Task: estimate the HSE06 on r²SCAN geometries result for a Ga atom (bonded to 4 O; 3.42 Å from the defect) at interstitial H (charge +1; as a hydroxyl; nearest metals Zn at 2.6 Å, In at 2.6 Å, In at 2.7 Å, Ga at 3.4 Å and Ga at 3.4 Å) in a-InGaZnO$_{4}$ cooled at a rate of 270 × 10¹² K/s (remark: such values missed their lab check; a learned potential made the glass).
Answer: NQCC C_Q for Ga-71 -20.6 MHz